First-principles data

Compound, Symmetry, System, Functional, Remark, Result
LaPt₃Sb, I4mm, -, DFT (PBEsol), -, volume per atom 20.5 Å3/atom
Zr₃PtNi₂Zn₃(101̄0) surface, P6̄2m, film thickness 12.0 Å, HSE06 hybrid DFT, -, calculated band gap Eg 0.00 eV
InAu₂Sb, Cm, -, DFT (PBEsol), doubtful, DOS within ~0.4 eV of EF 0.350 states/eV per atom
BaPbHgO₂Br₂, Cm, -, DFT (PBEsol), -, volume per atom 24.2 Å3/atom
FeCo₂Ni(110) surface, P4mm, film thickness 7.0 Å, BEEF-vdW, -, vacuum work function 4.81 eV
ordered Y₃Sc₀.₅In₀.₅N₄, P2/m, "neutral yttrium vacancy (VY) (site 4 of 4), 32 atoms/cell", HSE06 hybrid DFT, -, calculated largest eigenvalue gap in the neighborhood of the Fermi level 0.866 eV; calculated HOMO-LUMO energy gap ΔEHL 0.000 eV; net spin magnetisation per cell 2.999 μB; largest single-site spin moment (m_max) 0.336 μB
ZrTaSi(001) surface, I4/mmm, film thickness 21.9 Å, GAM, doubtful: it includes the strain energy of another functional's geometry, surface energy γ 1.94 J/m2
Ti2MnPt2PdAl2, P-4m2, "neutral Al vacancy, 32-atom cell, from the pure elements", HSE06 hybrid DFT, doubtful: it includes the strain energy of another functional's geometry, formation energy E_f 2.95 eV
Nb₆PtAl, Pm3̄, "neutral niobium on the aluminum site (NbAl), 32 atoms/cell", r2SCAN meta-GGA, -, average outward relaxation of the first-neighbor shell around the defect 0.028 Å; max. displacement of host atoms 0.033 Å
ScPtPd₂, P4/mmm, "neutral platinum vacancy (VPt), 32 atoms/cell", AM05, -, DOS within ~0.4 eV of EF 0.661 states/eV per atom
ordered Sc₂P₀.₅As₀.₅Bi, P2/m, -, vdW-DF3-opt1, -, DOS within ~0.4 eV of EF 0.331 states/eV per atom
wolframite-type nickel molybdate, -, "rhodium substitutional on nickel (RhNi), sublattice concentration 1/4", PBEsol+DMFT, not the ground state, largest paramagnetic-state d-shell local moment at long times 1.809 μB; maximum short-time (τ = 0) d-shell moment 1.872 μB